First-principles data

crystal; symmetry; functional; Ag 4d electron count per atom (filled states); mean energy of the filled silver 4d states measured from the valence band edge [eV]; Co 3d electron count per atom (filled states); mean energy of the filled cobalt 3d states measured from the valence band edge [eV]; F 2p electron count per atom (filled states); mean energy of the filled fluorine 2p states measured from the valence band edge [eV]
Ag3CoF6; Immm, no. 71; r2SCAN+U; 9.9; -1.50; 7.0; -2.71; 5.7; -4.29